DFT results

Si–N bond cleavage in Si(OH)₃-NHSi(CH₃)₃ (a cluster model of SiCN) by OH⁻ in aqueous solution, 3 additional explicit water molecules, 1 M etchant, associative pathway, not the lowest path found; LC-ωPBE-D3(BJ)/SMD//B3LYP-D4 (remark: this method missed its lab check; ωB97M-V's Si-N barriers are far below those from measured etch rates); effective activation Gibbs energy at 25 °C (maximum rise above the lowest preceding minimum, reactants included) 58.8 kJ/mol
Al–O bond cleavage in Al(OH)F(H₂O)-OAl(OH)₂(H₂O) (a cluster model of Al₂O₃) by OH⁻ in aqueous solution, 3 extra explicit H2O, [etchant] = 1 M, hydrolysis pathway; LC-ωPBE-D3(BJ)/SMD//B3LYP-D4 (remark: this method missed its lab check; the metal has fewer neighbors than in many solids, so may react far more easily than its film; the metal may hold too few waters; ωB97M-V's barriers on metals are below measured ones; forms with a further bridge, which can be much lower, were left out); effective activation Gibbs energy at 25 °C (maximum rise above the lowest preceding minimum, reactants included) 31.2 kJ/mol; log10 k (Eyring, per bond, k in s⁻¹, 25 °C, 1 M etchant) 7.3
acid-promoted hydrolysis of the Si–C linkage in Si(CH₂SiH₃)₂F–CH₂SiH₃ (model compound for SiC or SiCO) with aqueous H₃O⁺, 3 more waters included explicitly, 1 mol dm⁻³ etchant, proceeds directly with no adduct; r²SCAN-D4/SMD//B3LYP-D4 (remark: this method missed its lab check; probably too high, as the hydronium must stay beside the bond); effective activation Gibbs energy at 25 °C (maximum rise above the lowest preceding minimum, reactants included) 162.3 kJ/mol; log10 k (Eyring, per bond, k in s⁻¹, 25 °C, 1 M etchant) -15.6
aqueous cleavage of the Ge-O bond of Ge(OH)3-OSiH3 (a cluster model of SiGe's oxide) by water (helped by NH3), with 3 extra explicit water molecules and 1 M etchant, via an associative route; PBE0-D3(BJ)/SMD//B3LYP-D4 (remark: this method missed its lab check); effective activation Gibbs energy at 25 °C (maximum rise above the lowest preceding minimum, reactants included) 36.8 kJ/mol; log10 k (Eyring, per bond, k in s⁻¹, 25 °C, 1 M etchant) 6.4
rupture of the silicon–oxygen bond of the low-k organosilicate model compound Si(OSiH₃)(CH₃)₂-OSiH₃ by H₃PO₄ in an aqueous medium, 3 more waters included explicitly, 1 mol dm⁻³ etchant, proceeds directly with no adduct; PBE0-D3(BJ)/SMD//B3LYP-D4 (remark: this method missed its lab check); effective activation Gibbs energy at 25 °C (maximum rise above the lowest preceding minimum, reactants included) 94.3 kJ/mol; log10 k (Eyring, per bond, k in s⁻¹, 25 °C, 1 M etchant) -3.7
Si-O bond breaking by acid hydrolysis (H₃O⁺, aqueous) in the Si(CH₃)₂(OH)-OSi(OH)₃ cluster model of a low-dielectric-constant organosilicate, with 3 extra explicit water molecules and 1 M etchant, via an associative route; ωB97M-V/SMD//B3LYP-D4 (remark: this method missed its lab check; probably too high, as the hydronium must stay beside the bond); effective activation Gibbs energy at 25 °C (maximum rise above the lowest preceding minimum, reactants included) 95.1 kJ/mol; log10 k (Eyring, per bond, k in s⁻¹, 25 °C, 1 M etchant) -3.9; log_10 of the per-bond second-order Eyring rate constant (M⁻¹ s⁻¹) at 25 °C in the dilute limit -3.9
acidic Si–O hydrolysis (cluster: Si(OH)₂F-OSiH₃, model for: SiO₂, etchant: aq. H₃O⁺), no further explicit waters, etchant at 1 mol/L, associative path; ωB97M-V/SMD//B3LYP-D4 (remark: this method missed its lab check; with so few waters the separated reactants lie too high, so the etchant seems too reactive); effective activation Gibbs energy at 25 °C (maximum rise above the lowest preceding minimum, reactants included) 82.8 kJ/mol; log10 k (Eyring, per bond, k in s⁻¹, 25 °C, 1 M etchant) -1.7; log_10 of the per-bond second-order Eyring rate constant (M⁻¹ s⁻¹) at 25 °C in the dilute limit -1.7
Si–N bond cleavage in Si(CH₃)(NH₂)₂-NHSiH₃ (a cluster model of SiCN) by OH⁻ in aqueous solution, with 3 extra explicit water molecules and 1 M etchant, via an associative route; LC-ωPBE-D3(BJ)/SMD//B3LYP-D4 (remark: this method missed its lab check; ωB97M-V's Si-N barriers are far below those from measured etch rates); effective activation Gibbs energy at 25 °C (maximum rise above the lowest preceding minimum, reactants included) 75.1 kJ/mol; log10 k (Eyring, per bond, k in s⁻¹, 25 °C, 1 M etchant) -0.4
the aqueous cleavage of the Si-H bond of SiH(SiH3)2-H (a cluster model of silicon) by OH⁻, 2 further explicit waters, etchant at 1 mol/L, an alternative to the lowest path found, associative path; DLPNO-CCSD(T)/CBS//B3LYP-D4 plus ωB97M-V/SMD solvation (remark: this method missed its lab check); effective activation Gibbs energy at 25 °C (maximum rise above the lowest preceding minimum, reactants included) 77.5 kJ/mol
aqueous-phase reaction of F⁻ with SiH₂(OH)-SiH₂OH (Si cluster model) that breaks the Si-Si bond, with 3 extra explicit water molecules and 1 M etchant, via an associative route; ωB97M-V/C-PCM//B3LYP-D4 (remark: this method missed its lab check); effective activation Gibbs energy at 25 °C (maximum rise above the lowest preceding minimum, reactants included) 52.1 kJ/mol; log10 k (Eyring, per bond, k in s⁻¹, 25 °C, 1 M etchant) 3.7
aqueous oxidation of the Si-B bond of SiH2(OH)-BH3⁻ (a cluster model of boron-doped silicon) by H2O2, +3 explicit H2O, 1 M etchant, 1-step oxidation; LC-ωPBE-D3(BJ)/SMD//B3LYP-D4 (remark: this method missed its lab check; B3LYP-D4 and ωB97M-V disagree, so the saddle may be misplaced); effective activation Gibbs energy at 25 °C (maximum rise above the lowest preceding minimum, reactants included) 171.1 kJ/mol; log10 k (Eyring, per bond, k in s⁻¹, 25 °C, 1 M etchant) -17.2
aqueous cleavage of the Sn-O bond of Sn(OH)3-OZn(OH)(H2O)2 (a cluster model of an oxide of In, Ga, Zn or Sn, such as IGZO or ITO) by H3PO4, microsolvated by 3 extra waters, 1 mol/L etchant, metal binds the entering ligand first; PBE0-D3(BJ)/SMD//B3LYP-D4 (remark: this method missed its lab check; the metal has fewer neighbors than in many solids, so may react far more easily than its film; the metal may hold too few waters; ωB97M-V's barriers on metals are below measured ones; forms with a further bridge, which can be much lower, were left out); free energy of activation ΔG_act (25 °C, max. rise from reactants or any prior minimum, even off-path) 52.6 kJ/mol; log10 k (Eyring, per bond, k in s⁻¹, 25 °C, 1 M etchant) 3.6
HF attack on a Sn(OH)₃-OSn(OH)₃ cluster representing SnO₂ with Sn–O bond rupture in aqueous medium, 2 additional explicit waters, etchant concentration 1 mol L⁻¹, via initial coordination of the entering ligand to the metal, not the lowest route located; ωB97M-V/C-PCM//B3LYP-D4 (remark: this method missed its lab check; the metal has fewer neighbors than in many solids, so may react far more easily than its film; the metal may hold too few waters; ωB97M-V's barriers on metals are below measured ones; forms with a further bridge, which can be much lower, were left out); effective activation Gibbs energy at 25 °C (maximum rise above the lowest preceding minimum, reactants included) 56.1 kJ/mol
aqueous cleavage of the Si-N bond of Si(NH2)2(OH)-NHSiH3 (a cluster model of silicon nitride) by H2O2 (keeping its O-O bond), with 3 extra explicit water molecules and 1 M etchant, via an associative route; PBE0-D3(BJ)/SMD//B3LYP-D4 (remark: this method missed its lab check; ωB97M-V's Si-N barriers are far below those from measured etch rates); effective activation Gibbs energy at 25 °C (maximum rise above the lowest preceding minimum, reactants included) 59.3 kJ/mol; log10 k (Eyring, per bond, k in s⁻¹, 25 °C, 1 M etchant) 2.4
aqueous cleavage of the Si-O bond of Si(CH2SiH3)(OH)2-OSiH3 (a cluster model of a low-k film or a silane's monolayer) by HF, with 3 extra explicit water molecules and 1 M etchant, via an associative route; LC-ωPBE-D3(BJ)/SMD//B3LYP-D4 (remark: this method missed its lab check); effective activation Gibbs energy at 25 °C (maximum rise above the lowest preceding minimum, reactants included) 65.1 kJ/mol; log10 k (Eyring, per bond, k in s⁻¹, 25 °C, 1 M etchant) 1.4
oxidation of the Si-Ge bond in the SiGe cluster model Si(GeH₃)₂F-GeH₃ by aqueous peracetic acid, reactants plus 3 explicit H2O, etchant conc. 1 M, multistep oxidative route; ωB97M-V/SMD//B3LYP-D4 (remark: this method missed its lab check; ωB97M-V's barriers for Ge and SiGe are far above those from measured etch rates); effective activation Gibbs energy at 25 °C (maximum rise above the lowest preceding minimum, reactants included) 80.7 kJ/mol; log10 k (Eyring, per bond, k in s⁻¹, 25 °C, 1 M etchant) -1.3; log_10 of the per-bond second-order Eyring rate constant (M⁻¹ s⁻¹) at 25 °C in the dilute limit -1.3